Computed values

| Formula | System | Theory | Remark | Initial-state oxygen 1s core-electron binding energy minus its mean value in the film without defects [eV] | Initial-state oxygen 1s core-electron binding energy minus that of the same atom without the defect [eV] |
|---|---|---|---|---|---|
| reduced-density amorphous InGaZnO4 (ρ = 4.75 g cm⁻³) | O atom (bonded to 2 Ga and 1 Zn; 2.76 Å from the defect) at an O vacancy holding one H (charge -1; as H on metal; the missing O was bonded to 2 In and 1 Ga; nearest metals Ga at 1.7 Å, In at 1.9 Å, Ga at 3.3 Å, Zn at 3.6 Å and In at 3.7 Å) | DFT-r2SCAN | not checked against measurements; a learned potential made the glass; it may ionize in a larger cell; metals trap two of the electrons, and in HSE06 such forms are almost never as stable as charge +1; without the cell's charged background, about 0.2 eV higher per unit of positive charge; with the core hole its sign may differ | 0.00 | -0.22 |